Simulation summary

low-density amorphous SiO2, one HF molecule, diffusion bottleneck of a single cell, in an Si11O11 ring, centered 2.4 Å from the closest atom of the guest-free glass, closest contact d(H–O) = 1.67 Å; PBE0-D3(BJ) on r²SCAN+rVV10 geometries (remark: not checked against measurements; the glass is a bond-switching model; one of the path's saddles is unconfirmed, so the barrier may be too low); permeation activation energy EP (maximum along the most favorable pathway through the glass, measured from the free gas): -0.04 eV; migration energy Em (deepest site to the peak of the lowest-barrier path across the glass): 0.37 eV
methylated silica glass (SiCOH) with three Si atoms for every two methyl groups (simulation cell Si27C18O45H54), one Ne atom, in one cell's bottleneck window, ringed by 13 silicon and 13 oxygen atoms, centered 1.42 Å from the nearest atom of the unperturbed matrix, closest approach 2.31 Å between neon and hydrogen; r²SCAN+rVV10 (remark: not checked against measurements; the glass is a bond-switching model); permeation activation energy EP (maximum along the most favorable pathway through the glass, measured from the free gas): 0.10 eV; migration energy Em (deepest site to the peak of the lowest-barrier path across the glass): 0.26 eV; ΔZPE (permeation barrier): 0.02 eV